First-principles data

Crystal & Symmetry & Case & Method & Remark & Result \\
\hline
scheelite HfGeO4 & - & - & HSE06@PBE & - & computed Eg 6.2 eV \\
ordered Pd2Ge0.5Si0.5 & P-6m2 & at the lattice parameters of Ru4GeSi & AM05 & - & density of states within about 0.2 eV of the Fermi energy 0.438 states/eV per atom \\
La2SSe2 & P-6m2 & +1.2% biaxial strain in the (10-10) plane & PET-MAD-S 1.6+D3(BJ) (machine-learned potential) & - & mean atomic volume 35 Å³ per atom \\
Cs3ErBr6 & Fm-3m & - & DFT-PBEsol & - & density of states within about 0.2 eV of the Fermi energy 0.838 states/eV per atom; spin polarization near the Fermi level -100 %; maximum spin magnetic moment on a single atom 2.743 μB \\
Cd1 Sc4 Se8 Zn1 & C2 & at the lattice parameters of ZnCdIn4Se8 & DFT-PBE & doubtful & mh* (harmonic average over directions) 2.707 m₀ \\
hexagonal Li3P & P63/mmc & -0.5% biaxial strain in the (11-20) plane & GW (G₀W₀@PBE) & - & computed Eg^dir 2.959 eV \\
ordered GaSe0.75S0.25 & P3m1 & - & PBE+D3(BJ) & - & lowest zone-centre optic mode frequency (negative when imaginary) 24.55 cm^-1 \\
Mo3Ni & Pm-3m & - & SCAN & - & density of states within about 0.2 eV of the Fermi energy 0.768 states/eV per atom; average Fermi velocity 5.452 10⁵ m/s \\